DFT results

Within AM05, MgNbFe<sub>2</sub> (Fm-3m) is found to have a near-Fermi-level density of states (DOS, window half-width ≈ 0.2 eV) of 1.028 states/eV per atom, an average Fermi velocity of 2.266 10⁵ m/s, a spin polarisation near the Fermi level of -64.12 % and a largest on-site spin moment of 0.491 μ_B.
Within DFT-r2SCAN, FeCoPt<sub>2</sub> (P4/mmm) (cell parameters taken from MoCoPt<sub>2</sub>) is found to have a near-Fermi-level density of states (DOS, window half-width ≈ 0.2 eV) of 0.427 states/eV per atom, an average Fermi velocity of 5.706 10⁵ m/s, a spin polarisation near the Fermi level of -30.72 % and a largest on-site spin moment of 3.331 μ_B.
Within DFT-r2SCAN, Sr<sub>2</sub>RhCoSi<sub>2</sub> (P-4m2) (+3.6% biaxial strain in (001), no Poisson relaxation) is found to have a near-Fermi-level density of states (DOS, window half-width ≈ 0.2 eV) of 0.633 states/eV per atom and a mean in-plane stress (negative in compression) of 5.125 GPa.
Within PET-OMat-S (machine-learned potential), CaPd<sub>5</sub>AlGa (I4mm) is found to have a ΔH<sub>f</sub> of -0.73 eV/atom.
Within DFT-r2SCAN, RuSiO<sub>4</sub> (Cmmm) is found to have a density of 5.861 g/cm^3, a mean nearest-neighbor separation of 1.808 angstrom, an a-axis lattice constant of 6.281 angstrom, a b of 6.439 angstrom, a c of 2.706 angstrom and a mean Si-site bond distance (CN = 6) of 1.775 angstrom.
InSeBr (P3m1) was studied in rev-vdW-DF2, where its total-energy difference E − E_P63mc equals -0.94 meV atom⁻¹.
Zr<sub>4</sub>Cr<sub>3</sub>C<sub>2</sub>N<sub>5</sub> (R3m) was studied in DFT-r2SCAN, where its atomic volume equals 11.0 Å3/atom.
Within PBEsol+D3(BJ), Cd<sub>2</sub>ZnO<sub>2</sub>Cl<sub>2</sub> (C2/m) is found to have a theoretical energy gap of 1.52 eV.
Within DFT-HSE06, tetragonal beta-Bi<sub>2</sub>O<sub>3</sub> (+1% biaxial strain in (001), no Poisson relaxation) is found to have a theoretical energy gap of 2.68 eV. Experiment gives unstrained Bi2O3 (β, tetragonal, P-421c) a band gap of 2.58 eV.
Within HSE06+D3(BJ), In2SSe2 (R3m) is found to have a theoretical energy gap of 0.86 eV.
Within DFT-r2SCAN, Sr2CdSeO6 (Fm-3m) is found to have an atomic volume of 12.8 Å3/atom.
ScInTe<sub>3</sub> (Cmc2<sub>1</sub>) (-4.5% strain applied along the [100] axis) was studied in TASK, where its theoretical minimum direct band gap equals 1.103 eV.